At the PBE level, strontium zirconate (SrZrO3) (space group P4mm) shows an enthalpy of formation of -3.26 eV/atom. As measured, SrZrO3 (Pnma) has a formation enthalpy of -1767.3 kJ/mol, or -3.6634 eV/atom (298 K).
According to PBE+D3(BJ), ordered CdSe0.5Te0.5 (space group R3m) has a G_Hill of 13.50 GPa, a Hill Young's modulus E_H of 36.84 GPa, a C11 of 67.59 GPa, a C12 of 35.73 GPa and a C13 of 32.21 GPa.
According to PBEsol, InAlN2 (space group Cm) (Cm order with 58% unlike pairs) has a V/N of 12.8 Å³ per atom.
According to PBE, GaAl3O6 (space group R32) (R32 order with 38% unlike pairs) has a calculated density of 4.523 g/cm^3, a mean NN distance of 1.882 Å, a cell parameter a of 4.867 Å and a c-axis lattice parameter of 26.48 Å.
According to PBE, CsCl-type nickel monoaluminide (+1% uniaxial strain along [111]) has a lowest optical-branch frequency at the BZ center (negative for an imaginary mode) of 276.1 cm^-1.
According to r2SCAN, Co3Ni4Cu3 (space group P3m1) (-1% biaxial strain in the (0001) plane) has a net spin moment of 0.80 μ_B/atom.
At the SevenNet-0 (machine-learned potential) level, CuMg4O5 (space group I4/mmm) shows a V/N of 9.6 Å³ per atom.
According to LDA, AlCdS2Cl (space group P2/m) (at 4.5 GPa) has a V/N of 20.0 Å³ per atom.
According to LAK, RuSnSr2O6 (space group I4/m) has a maximum local spin moment of 1.502 Bohr magnetons.
At the LDA level, SnAl2CdO6 (space group P-3m1) shows a V/N of 11.1 Å³ per atom.
At the TPSS level, AlGaCoRu (space group P4mm) shows a density of states N(E) averaged over approximately E_F ± 0.2 eV of 0.558 states/eV per atom and a mean carrier speed at the Fermi energy of 3.770 10⁵ m/s.
At the PBE+D3(BJ) level, BiSb3Te6 (space group R3m) (-0.5% biaxial strain in the (0001) plane) shows a strain perpendicular to the (0001) plane of 0.542 %.
According to HSE06, ZnCdSeTe (space group P3m1) (+1% biaxial strain in the (0001) plane) has a calculated minimum direct band gap of 0.508 eV.
According to PET-OMat-S (machine-learned potential), Ti2Hf2N3 (space group R3m) (remark: without LO-TO splitting) has a top zone-centre optical mode of 593 cm^-1.
According to PET-MAD-S 1.6 (machine-learned potential), Pb3Sn2S2Se3 (space group R-3m) (+3% biaxial strain in the (10-10) plane, other dimensions held) has an energy relative to the unstrained structure of 16.88 meV atom⁻¹ and a half-trace of the in-plane stress tensor (compression negative) of 2.996 GPa.
At the HSE06+D3(BJ) level, cuprite (cuprous oxide) shows a calculated minimum direct band gap of 2.125 eV. Experiment gives it a band gap of 2.1 eV (298 K).
According to PBEsol, In4Ga2P3Sb3 (space group Cm) (+0.8% biaxial strain in the (001) plane) has a cell parameter a of 14.19 Å, a lattice constant b of 4.312 Å, a c-axis lattice parameter of 12.08 Å, a calculated density of 5.238 g/cm^3, a mean NN distance of 2.538 Å and a shortest Ga nearest-neighbour distance of 2.397 Å.
According to PET-OMat-S (machine-learned potential), ordered Hg0.5Zn0.5Se (space group P3m1) (at 1.5 GPa) has a V/N of 26.3 Å³ per atom.
According to vdW-DF-C09, Zr4Hf4C3N5 (space group Cm) (+3.6% shear strain between [100] and [010]) has a density of states N(E) averaged over approximately E_F ± 0.4 eV of 0.260 states/eV per atom, an energy relative to the unstrained structure of 10.44 meV atom⁻¹ and a shearing stress (τ) of 7.708 GPa.
At the PET-OMAD-S (machine-learned potential) level, a two-dimensional structure of BiLiBr4 (-0.5% biaxial strain in its plane) shows an energy relative to the unstrained structure of 0.172 meV atom⁻¹ and a mean normal membrane stress (tension positive) of -0.121 N/m.
According to PBE, YAsGa4Al2N8 (space group I-4m2) has an enthalpy of formation of -0.48 eV/atom.
According to LAK, ordered Ga0.125Al0.875P (space group Pm) (-2% uniaxial strain along [010]) has an electron effective mass m* of 0.35 m_e.
At the LDA level, ordered CdS0.625Se0.375 (space group Pm) (+1% uniaxial strain along [001]) shows an energy relative to the unstrained structure of 0.350 meV atom⁻¹ and a σ (uniaxial, tension positive) of 0.510 GPa.
According to LDA, ReMoSe4 (space group P-6m2) (remark: doubtful: it includes the strain energy of another functional's geometry) has an enthalpy of formation of -0.41 eV/atom.
According to r2SCAN, a two-dimensional structure of ordered W0.5Mo0.5Se2 has a conduction band minimum below the vacuum level of 3.86 eV.
At the LDA level, NbTaO5 (space group Pm) (at 8 GPa) shows a calculated density of 7.026 g/cm^3, a mean NN distance of 1.889 Å, a shortest Ta nearest-neighbour distance of 1.881 Å and a volume change of -10.69 %.
According to vdW-DF-cx, GeSi6C (space group Cm) has a density of states N(E) averaged over approximately E_F ± 0.2 eV of 0.061 states/eV per atom.
According to SevenNet-0 (machine-learned potential), Sn6CeLu (space group P4/mmm) has a C44 of 12.00 GPa.
At the PBE level, Fe4Cr4V4Er (space group I4/mmm) shows an enthalpy of formation of 0.00 eV/atom.
According to LDA, PrN (space group Fm-3m) (+1% biaxial strain in the (001) plane) has a density of states N(E) averaged over approximately E_F ± 0.2 eV of 3.852 states/eV per atom, a mean carrier speed at the Fermi energy of 0.616 10⁵ m/s, a spin polarisation near the Fermi level of 92.80 % and a maximum local spin moment of 1.688 Bohr magnetons.
At the PBEsol level, stannite copper cadmium tin selenide (space group I-42m) (-0.8% biaxial strain in the (001) plane) shows a cell parameter a of 5.758 Å, a c-axis lattice parameter of 11.52 Å, a calculated density of 5.862 g/cm^3, a mean NN distance of 2.443 Å, a shortest Cu nearest-neighbour distance of 2.387 Å and a distance from Cu to its farthest first-shell neighbor of 2.387 Å. As measured, unstrained Cu2CdSnSe4 (tetragonal, I-42m) has a = 5.832 Å and a density of 5.76 g/cm³.
At the PBEsol level, NbTiO4 (space group I-4m2) (-1.2% biaxial strain in the (001) plane) shows a V/N of 12.1 Å³ per atom.